HSE03 predicts that a (0001)-oriented film of Cr3N2 (thickness ≈ 7 Å, C substituted for the outermost N) has a mean density of states in a window of roughly ±0.2 eV centred on EF of 0.560 states/eV per atom.
DFT-PBEsol gives the (100) surface of LaRhNiAl2 in P4/nmm (8.5 Å film) a mean density of states in a window of roughly ±0.2 eV centred on EF of 0.785 states/eV per atom.
r2SCAN+SOC predicts that V5Mo4Rh(101) surface in P4/mmm, no. 123 (11.9 Å thick film) has a mean density of states in a window of roughly ±0.2 eV centred on EF of 0.919 states/eV per atom.
DFT-HSE06 gives MnCo3(100) surface in I4/mmm, no. 139 (5.2 Å thick film) a mean density of states in a window of roughly ±0.2 eV centred on EF of 0.197 states/eV per atom, a DOS spin polarization near EF of 9.01 % and a largest local spin magnetic moment μ_spin of 4.114 Bohr magnetons.
DFT-HSE06 gives Na6MgSn2 in C2/m, no. 12 a mean density of states in a window of roughly ±0.2 eV centred on EF of 0.041 states/eV per atom.
DFT-HSE06 predicts that a (001)-oriented film of CoNi2 (approximately 12 Å thick, {111} in cubic notation) has a mean density of states in a window of roughly ±0.2 eV centred on EF of 0.279 states/eV per atom, a DOS spin polarization near EF of -10.34 % and a largest local spin magnetic moment μ_spin of 2.148 Bohr magnetons.
DFT-HSE06 predicts that Sc3VRu4(110) surface in P4/mmm, no. 123 (8.8 Å thick film) has a mean density of states in a window of roughly ±0.2 eV centred on EF of 0.546 states/eV per atom.
HSE12s predicts that Ta5Ga3(100) surface in I4/mcm, no. 140 (10.2 Å thick film) has a mean density of states in a window of roughly ±0.2 eV centred on EF of 0.594 states/eV per atom.
DFT-HSE06 predicts that a (100)-oriented film of Co3Si (thickness ≈ 8 Å, Ni substituted for the outermost Co) has a mean density of states in a window of roughly ±0.2 eV centred on EF of 0.224 states/eV per atom, a DOS spin polarization near EF of 3.20 % and a largest local spin magnetic moment μ_spin of 1.798 Bohr magnetons.
DFT-r2SCAN predicts that CoCuAl3(11-20) surface in R3m, no. 160 (4.1 Å thick film) has a mean density of states in a window of roughly ±0.2 eV centred on EF of 0.368 states/eV per atom, a DOS spin polarization near EF of -20.35 % and a largest local spin magnetic moment μ_spin of 1.883 Bohr magnetons.
HISS+SOC gives Au2Zn2In(100) surface in P4/mbm, no. 127 (11.7 Å thick film) (remark: doubtful: the k-mesh, or the interpolation on it, may be too coarse) a mean density of states in a window of roughly ±0.2 eV centred on EF of 0.320 states/eV per atom.
DFT-HSE06 predicts that a (100)-oriented film of LaAg2Zn2 (≈8-Å-thick layer with the outermost Ag substituted by Cu, indices in the ordered crystal's lattice basis) (remark: doubtful) has a mean density of states in a window of roughly ±0.2 eV centred on EF of 0.437 states/eV per atom.
DFT-r2SCAN gives the (110) surface of TaAu5 in P4/mmm (6.2 Å film) a mean density of states in a window of roughly ±0.2 eV centred on EF of 0.559 states/eV per atom.
r2SCAN+SOC gives Sc4PtCu2Al in R-3m, no. 166 a mean density of states in a window of roughly ±0.2 eV centred on EF of 0.657 states/eV per atom.
BLYP gives Hf2Rh2In(100) surface in P4/mbm, no. 127 (11.3 Å thick film) (remark: doubtful) a mean density of states in a window of roughly ±0.2 eV centred on EF of 0.531 states/eV per atom.
DFT (LDA) predicts that CaLa2Ni4Ga2(110) surface in C2/m, no. 12 (7.6 Å thick film) has a mean density of states in a window of roughly ±0.2 eV centred on EF of 0.672 states/eV per atom.